DFT results

formula & space group & case & theory & typical Ar–Ar NN distance [Å] & typical separation of Ar from its nearest Ir neighbour [Å] & typical Ir–Ir NN distance [Å] \\
\hline
iridium (Ir) & Fm$\bar{3}$m & randomly distributed substitutional Ar on Ir sites, c = 5.8/100 per lattice site & DFT-PBEsol & 3.22 & 2.73 & 2.66 \\